Crystal	System	Theory	Remark	E_ads (negative if bound) [eV]
MoO2I2 on CH3-precovered Mo(321) (7.2 CH3/nm²)	lateral cell area: 1.11 nm²	optB88-vdW//rev-vdW-DF2	the same calculation in rev-vdW-DF2 missed its lab check on clean surfaces; the layer rearranges into a higher form than its reference, and a lower one may exist; the search may have missed a lower arrangement of the layer	-3.81
SiH4 adsorbate on Rh(111) with a preadsorbed Me-amd density of 2.5 nm⁻²	1.57 nm² cell, Me-amd: N,N'-dimethylacetamidinate	RPBE//rev-vdW-DF2	the same calculation in rev-vdW-DF2 missed its lab check on clean surfaces; it may split as it lands	0.07